compound	symmetry	system	method	remark	result
InP	F-43m	vacancy on the In sublattice at the P core of the perfect 60° dislocation, Burgers vector 1/2⟨110⟩, line along ⟨110⟩, glide plane (111), core structure: glide set, with a 5/7 ring and a single period, one defect per 16.7 Å of line	HSE06 on r²SCAN geometries	not checked against measurements; a neighbour fills the vacancy at the core or in the bulk	equilibrium charge state q at the dislocation core for EF = E_VBM + 63% of Eg 1 e; lowest-formation-energy charge state in the bulk crystal, EF − EV = 63% of Eg 1 e; charge transition level ε(+3/+1) in the bulk, relative to the VBM 0.39 eV; charge transition level ε(+1/-3) in the bulk, relative to the VBM 1.08 eV
reactant complex of the gas-phase abstraction Ru(MeCp)2 + H → Ru(cyclo[C(CH2)CHCHCHCH])(MeCp) + H2	-	calculated as a doublet	r²SCAN-D4//ωB97X-D3(BJ)	not checked against measurements	enthalpy relative to the separated reactants at 298 K -1.4 kJ mol⁻¹
clean wurtzite ZnO(10-10) surface	-	etch step (*Cl)2(*O)2(*OH)Zn → the surface without it + ZnCl2(g) (ZnCl2 leaving; once the site has reacted with 2 HCl), 1.34 nm² supercell	rev-vdW-DF2//r²SCAN+rVV10	not checked against measurements; a higher saddle may lie on the way; the products lie above the transition state; the saddle covers only part of the step; the saddle may be that of another motion	activation energy Ea 1.05 eV; overall energy barrier (largest increase from any state to a subsequent one, including desorption) 2.77 eV
gaseous RhCp(C2H4)	-	name: (cyclopentadienyl)(ethylene)rhodium	binary-encounter-Bethe (BEB) theory on G0W0 levels//ωB97X-D3(BJ)	not checked against measurements	total ionization cross section at an incident electron energy of 50 eV 25.0 Å²; total ionization cross section at an incident electron energy of 70 eV 26.1 Å²; total ionization cross section at an incident electron energy of 100 eV 25.2 Å²; total ionization cross section at an incident electron energy of 200 eV 19.9 Å²; total ionization cross section at an incident electron energy of 500 eV 11.7 Å²; total ionization cross section at an incident electron energy of 1000 eV 7.08 Å²
single Bi adatom on the Mo(211) surface	-	-	transition-state theory on r²SCAN+rVV10	this method missed its lab check on barriers; the slab's magnetism may be an artefact; the prefactor is assumed, and may be tenfold off	rate per path of the adatom exchange mechanism with a surface-layer atom at 25 °C 3.3e-18 s⁻¹; rate per path of the adatom exchange mechanism with a surface-layer atom at 100 °C 2.9e-12 s⁻¹; rate per path of the adatom exchange mechanism with a surface-layer atom at 250 °C 1.7e-05 s⁻¹; rate per path of the adatom exchange mechanism with a surface-layer atom at 400 °C 0.098 s⁻¹
outward diffusion of F at the Ru/Si-terminated CsCl-type RuSi(110) surface	-	1.4 F atoms/nm², from its most stable site up to 2.15 Å deep to that on the surface	rev-vdW-DF2	not checked against measurements; the shallow and deep sites lie at nearly one depth; a host atom moved far off its site; metastable, as a structure with a displaced host atom lies lower; rough, as the saddle is mainly a motion of other atoms; the saddle leads to a state with a displaced host atom	zero-point vibrational energy (ZPVE) correction to the barrier height -0.02 eV; pre-exponential factor at 300 °C 5.6e+12 s⁻¹
corundum (Al2O3)	-	Ge_Al–C_Al center, charge -1, spin 1/2, about C3 symmetry, nucleus: O with 3 Al at 1.84 to 1.93 Å and 1 Ge at 1.89 Å, 1.89 Å from the atom with the most spin, mean of 3 alike	HSE06 hybrid DFT	this charge is never the stable one	¹⁷O isotropic hyperfine coupling constant -81.7 MHz; ¹⁷O dipolar hyperfine coupling T (A∥ = a_iso + 2T) -17.2 MHz; nuclear quadrupole coupling constant of ¹⁷O 1.94 MHz; quadrupole asymmetry parameter 0.38; integrated spin magnetization in the atom's Voronoi volume 0.100 electrons; local s-channel spin population (PAW-sphere projection) 0.009 electrons
Cu in place of Si at the coincident-lattice interface between the Si-terminated (111) face of CoSi2 and the (110) face of bcc Ta	-	area per solute 1.22 nm², surface cell ratio 5:8, relative rotation 24.7°, residual Ta strain 0.5% / -1.5%	r2SCAN meta-GGA	not checked against measurements; an idealized interface, with no sites tried inside the Ta	segregation energy at the most stable site, relative to a substitutional site in bulk CoSi2 (negative = favorable segregation) -0.70 eV
wurtzite AlN	P63mc	point defect Pd_Al, charge -1, spin 1, about Cs symmetry, nucleus: Al with 4 N at 1.85 to 1.91 Å, 3.09 Å from the atom with the most spin, mean of 2 alike	PBEsol on HSE06 geometries	the isotropic part lacks core polarization	isotropic component of the aluminum-27 hyperfine interaction -2.88 MHz; b(²⁷Al) = (A∥ − A_iso)/2 0.38 MHz
oxidative attack of Br2 on the In–Sb bond of the In(OH)2(H2O)–SbH2 cluster model of InSb in water	-	3 additional explicit water molecules, 1 M etchant, stepwise oxidation	ωB97M-V/SMD//B3LYP-D4	this method missed its lab check; no saddle was found, so a constrained structure stands in for it; includes the metal's uptake of water; the metal may hold too few waters	ΔG_rel of the first saddle point vs. separated reactants, new Sb-Br bond with Br-Br breaking, 25 °C 13.9 kJ mol⁻¹
InGaZnO4	P2/m	W on In's site next to interstitial F, with its cations ordered, on the In site with 6 O neighbours at a mean 2.19 Å, net spin 0 μB at charge +2 and 1 μB at charge +1, in a metastable form at charge +1	HISS	-	generalised configuration coordinate offset ΔQ between the +2 and +1 charge states 2.90 amu^½ Å; maximum displacement of any atom between the q = +2 and q = +1 geometries 0.16 angstrom
monoclinic HfO2	P21/c	Mg_Hf–Mg_Hf center, most stable geometry for each charge state	HSE06 hybrid DFT	not checked against measurements	defect relaxation volume in charge state -2 at EF = E_VBM -0.2 Å³; relaxation volume in charge state -2 with the Fermi level at the conduction band minimum -0.3 Å³; dΔE_f/dε for (001) in-plane biaxial strain (positive in tension), q = -2, εF = 0 at the VBM -46 meV/%; ∂E_form/∂ε for [100] uniaxial loading with free lateral relaxation, tensile strain positive, charge -2, Fermi energy at the VBM -94 meV/%
amorphous indium-zinc oxide (1:2 In:Zn)	-	O atom (bonded to 2 In and 2 Zn at 1.95 to 2.39 Å), quenched sample no. 6, free of defects	HSE06 on r²SCAN geometries	such values missed their lab check; a learned potential made the glass	¹⁷O quadrupolar coupling constant C_Q 2.78 MHz
(0001) face of 4H-SiC with one hydrogen atom bonded to every surface silicon atom	-	etch step (*C)SiF3 + HF(g) → *CH + SiF4(g) (HF breaking the last Si-C back bond; once the site has reacted with 2 HF), 0.98 nm² supercell	rev-vdW-DF2//r²SCAN+rVV10	not checked against measurements; may include the relief of strain in an etched pit; on the hexagonally stacked one of this polytype's two terraces; other bonds change too	overall reaction energy (isolated reactants to isolated products) -2.97 eV; reaction energy ΔEr (free reactants to adsorbed products, desorption excluded) -3.27 eV; desorption energy of the gas-phase product 0.30 eV
clean (110) surface of tungsten	-	C atom (bonded to 3 C and Ru, and to W of the surface) of intact adsorbed (2,4-dimethylpentadienyl)(ethylcyclopentadienyl)ruthenium, adsorbed at a surface density of 0.88 × 10¹⁴ per cm²	r²SCAN ΔSCF on r²SCAN+rVV10 geometries	its lab check passed, but had no case like this; partly dissociated, with a bond stretched by over 18%	EB(C 1s) (EF = 0, calibrated to one experimental line) 284.90 eV
chd adsorbed on Rh(111) precovered with 3.0 CH2CHCH2 per nm²	-	1.01 nm² cell, chd: 1,3-cyclohexadiene	rev-vdW-DF2	the layer rearranges into a higher form than its reference, and a lower one may exist	q_ads (Bader) -0.25 e; change in work function due to adsorption -0.23 eV; highest-frequency harmonic mode of the adsorbate 3061 1/cm
bixbyite In2O3	-	O_i–H_i center, spin magnetic moments of 1 and 0 μB in charge states +2 and +1, respectively, metastable in charge state +2	HSE06 hybrid DFT	the pair isn't bound at some charges	generalised configuration coordinate offset ΔQ between the +2 and +1 charge states 3.13 amu^½ Å; maximum displacement of any atom between the q = +2 and q = +1 geometries 0.47 angstrom
dimerized Si(100) (2×1) with a single Br chemisorbed on every dimer atom	-	one impact of a neutral 25 eV F atom, normal incidence, impact parameter 0.93 Å to Br (2.1 Å above the top) and 0.70 Å to Si (at the top), slab at 0 K, depths below the host's highest atom, negative above it	r²SCAN molecular dynamics	one trajectory, not a mean	increase in potential energy at t = 561.2 fs 9.45 eV
isolated W adatom on one Ir layer pseudomorphic with Cu(111)	-	-	RPBE	the same calculation in r2SCAN+rVV10 missed its lab check on metal adatoms; the adatom is metastable, as it's lower once it enters or rearranges the surface; the adatom is partly embedded, or the surface buckles under it; the added element's arrangement is assumed	ΔE_ads from the free atom (negative = exothermic) -6.112 eV
c-SrTiO3:Ce (Pm-3m) with Ce_Ti on 12.5% of Ti sites, 2.1×10²¹ cm⁻³	-	periodic neutral impurities, r2SCAN lattice of the undoped host, spin-orbit coupling neglected	TASK on r²SCAN geometries	the same calculation in HSE06 missed its lab check; forms that distort the whole host were lower; other states lie between the host-like edges	theoretical bandgap shift upon doping, measured between the host-like band edges 0.174 eV
Ga dangling bond (backed by two As and one O) with added SH near the interface of Al2O3 on cation-terminated In0.5Ga0.5As(001)	-	within In0.5Ga0.5As at 0.3 Å from interface 2, formed by Al2O3 and the lower In0.5Ga0.5As(001) surface ending in a cation plane	HSE06 hybrid DFT	one site in one model; its depth differs with its charge; the site was built around H, so may be tight; a lower structure may be missing; the passivant also bonds to other atoms; not checked against measurements	binding energy with respect to a gas-phase SH radical, positive when bound, with charge q = -1 before and after 2.64 eV
Pb2ZrTiO6	R3m	interstitial Pt	r²SCAN with HSE06 band edges	a lower state may be missing; a further charge may be stable; a charge may not be stable	highest stable charge state 5 e
amorphous gallium-zinc oxide (2:1 Ga:Zn)	-	Ga atom (neighbours O at 1.79, 1.84, 1.88 and 1.90 Å; nearest metal Zn at 2.89 Å; 2.29 Å from the defect) at interstitial H (charge +1; as a hydroxyl; nearest metals Ga at 2.3 Å, Zn at 2.4 Å, Ga at 2.5 Å, Ga at 2.5 Å and Zn at 2.6 Å)	HSE06 ΔSCF on r²SCAN geometries	not checked against measurements; a learned potential made the glass; without the cell's charged background, about 0.2 eV higher per unit of positive charge	Ga 2p BE shift vs. mean Ga BE of the defect-free film 0.22 eV
interstitial H in amorphous In-Sn oxide (In:Sn = 1:1)	-	charge +1, as a hydroxyl whose O is bonded to Sn at 2.10 Å, In at 2.16 Å, with the next O 1.93 Å from H	r2SCAN meta-GGA	a learned potential made the glass; this method's wavenumbers just missed their lab check	harmonic ν(O-H) 3502 1/cm; length of the O–H bond 0.976 angstrom; QB(H) 0.61 e